When Sb on N's site in wurtzite GaN [P63mc] (net spin 1 μB at charge +3 and 2 μB at charge +2) is calculated with HSE06 (remark: the spin is unsure; a lower electronic state was found; one vibration describes it poorly; from an extrapolated curve; such barriers missed their lab check, and real ones can be far lower), the electron capture barrier E_b (classical, CCD, initial charge state q = +3) is 0.46 eV.
When gaseous ReH (name: rhenium monohydride) is calculated with binary-encounter-Bethe (BEB) theory on Hartree-Fock orbitals with an ωB97M-V threshold (remark: not checked against measurements; Hartree-Fock's electronic state may differ from DFT's), the ⟨σ_ion v⟩ for Maxwellian electrons at kT_e = 2 eV is 6.3e-16 m³/s, the ⟨σ_ion v⟩ for Maxwellian electrons at kT_e = 3 eV is 3.4e-15 m³/s, the ⟨σ_ion v⟩ for Maxwellian electrons at kT_e = 5 eV is 1.6e-14 m³/s and the ⟨σ_ion v⟩ for Maxwellian electrons at kT_e = 10 eV is 6e-14 m³/s.
When the band of the antisymmetric Si-H stretch of SiH3 bonded to Ge (2 modes per cell) at the reacting site after the step SiH4(g) → SiH3* + H* (at the two atoms of one dimer (bare Si and bare Ge)) on Si(001)-(2×1) surface terminated with hydrogen except at the reaction site (in-plane cell area of 2.4 nm²) is calculated with rev-vdW-DF2 (remark: not checked against measurements; the product may have lower forms), the absolute IR intensity A per cell (E-field perpendicular to the surface) is 10 km/mol.
We ran LDA on polar orthorhombic (Pca21) Hf0.5Zr0.5O2 with N on 3.12% of the anion sites and compensating vacancies on 1.56% of the O sites (stress-free, one quasi-random Hf16Zr16O61N2 cell, uniform polarization reversal with the polar and spacer layers swapping roles) (remark: the same calculation in r2SCAN+rVV10 missed its lab check; real films switch at far lower fields) and found that its forward-switching intrinsic E_c, from the steepest gradient of the energy–polarization path is 11.9 MV/cm and its E_c,int from the path's maximum slope, backward direction is 8.8 MV/cm.
When Pd at the (10-12)[1-210] symmetric tilt grain boundary of hcp Ru (on a Ru site at a distance of 3.4 Å from the grain boundary plane, 1 solute atom per 0.69 nm² of boundary) is calculated with r2SCAN (remark: this method missed its lab check), the segregation energy from substitutional solution in bulk ruthenium (negative when the solute is bound) is -0.11 eV.
When IrHF5* + H* → IrF5* + H2* on IrAl(110) (Al/Ir termination) is calculated with RPBE//rev-vdW-DF2 (remark: this method puts whole depositions too far uphill), the reaction energy E_rxn, non-interacting separate adsorbates is 0.08 eV.
When the gas-phase dissociation Pd(allyl)(NH2)⁻ → Pd(NH2) + allyl⁻ is calculated with ωB97M-V//ωB97X-D3(BJ) (remark: not checked against measurements; unsure, as CCSD(T) disagrees), the D(0 K) is 2.76 eV.
When an O atom (bonded to 4 In; 3.66 Å from the defect) at an O vacancy holding one H (charge +1; as H on metal; the missing O was bonded to 3 In; nearest metals In at 1.6 Å, In at 2.2 Å, In at 2.4 Å, In at 3.1 Å and In at 3.8 Å) in glassy In2O3 is calculated with r2SCAN (remark: not checked against measurements; a learned potential made the glass; includes a lasting rearrangement of the glass; without the cell's charged background, about 0.2 eV higher per unit of positive charge; with the core hole its sign may differ), the initial-state contribution to the O 1s binding energy shift from the average over O atoms in the defect-free film is 0.25 eV and the initial-state O 1s core-level binding energy shift relative to the same atom in the defect-free structure is -0.08 eV.
We ran ωB97M-V//ωB97X-D3(BJ) on gaseous AlCl2(SH) (name: dichloro(sulfanyl)aluminium) and found that its contribution of sulfur 3p atomic orbitals to the molecular orbital that loses an electron on vertical ionization is 90 %, its contribution of chlorine 3p atomic orbitals to the molecular orbital that loses an electron on vertical ionization is 5 % and its root-mean-square radius of the orbital emptied on vertical ionisation is 1.5 angstrom.
We ran r2SCAN on L10 TiAl(111) with one adsorbed C atom per cell (surface unit cell of area 111 Å²) and found that its mean Al-C bond length at the interface with the substrate, added-atom bonds only is 1.88 angstrom and its mean Ti-C bond length at the interface with the substrate, added-atom bonds only is 2.22 angstrom.
When the reaction HfCp(NMe2)3 → Hf(C5H5)(NMe2)2* + NMe2* (HfCp(NMe2)3 = (cyclopentadienyl)tris(dimethylamido)hafnium) at a full inhibitor layer of methanethiol (bound by MeSH → CH3S* + ½ H2; 6.1 per nm²), less one molecule per cell, on clean Cu(111) (supercell area 1.48 nm², p_gas = 10 Pa) is calculated with transition-state theory on r2SCAN+rVV10 (remark: not checked against measurements; an unconfirmed saddle; the inhibitors move aside, over an unknown barrier; with estimated vibrations), the log10 of the attempt frequency for reaction from the adsorbed state in s⁻¹ at 250 °C is 9.8 and the common logarithm of the forward reaction rate coefficient (per second, from the adsorbed state) at 250 °C is -6.3.
We ran r2SCAN on a Zn atom (neighbours O at 1.84, 1.88 and 2.01 Å; nearest metal Ga at 3.13 Å; 2.01 Å from the defect) at an O vacancy (charge +1; the missing O was bonded to 1 In, 1 Ga and 1 Zn; nearest metals In at 2.0 Å, Zn at 2.0 Å, Ga at 2.6 Å, Ga at 3.2 Å and In at 3.8 Å) in amorphous InGaZnO4 (cooled at 3 K/ps) (remark: a learned potential made the glass; it may ionize in a larger cell; this form is never the stable one in HSE06) and found that its s contribution to the local spin moment in the PAW sphere is 0.009 electrons, its l = 1 projected spin population in the atom's PAW augmentation sphere is 0.011 electrons and its n_d↑ − n_d↓ in the atom's PAW sphere is 0.006 electrons.
When H at an interstitial site in amorphous In-Ga-Zn oxide (In:Ga:Zn = 3:1:1 at. ratio) (charge state -1, H forms a hydroxyl on an O with one Zn (1.91 Å) and two In neighbours (2.15, 2.59 Å), nearest other O 1.6 Å from H) is calculated with r2SCAN (remark: a learned potential made the glass; this method's wavenumbers just missed their lab check), the ω(O-H), harmonic stretch is 2999 cm-1, the O-H bond length is 0.999 angstrom and the net charge on H by Bader partitioning is 0.61 e.
When a Zn atom (bonded to 4 O at 1.91 to 2.00 Å) (the higher in coupling of 2 such) in amorphous indium gallium zinc oxide with an atomic ratio of In:Ga:Zn = 3:1:2 (quenched sample no. 1, free of defects) is calculated with r2SCAN (remark: such values missed their lab check; a learned potential made the glass), the ⁶⁷Zn quadrupole coupling constant (C_Q) is 20.4 MHz and the EFG tensor asymmetry is 0.85.
When a CoAl(001)/KNbO3(001)/CoAl(001) capacitor (P4mm film, Co-terminated electrodes) under short-circuit boundary conditions (KO-terminated film of 17 cation planes, CoAl electrodes (CsCl structure) coherently strained to the film, sharp interfaces, monodomain) is calculated with RPBE on r2SCAN+rVV10 geometries (remark: not checked against measurements; sensitive to spin; carriers spilled into the film in r2SCAN+rVV10, so barriers and fields reflect a pinned band edge, not the interface), the internal electric field along the film normal (positive along the polarization) is -2.1 MV/cm.
We ran ωB97M-V/C-PCM//B3LYP-D4 on hydrolysis of the Si–N bond in the silicon nitride cluster model Si(OH)3-NHSiF3 by water in aqueous solution (3 additional explicit water molecules, pure water, associative mechanism) (remark: this method missed its lab check; in ωB97M-V/SMD it lies below a neighboring minimum, so is no barrier from that side) and found that its ΔG(separated reactants → TS1) for Si-O formation with 2 H transfers at 25 °C is 88.2 kJ/mol.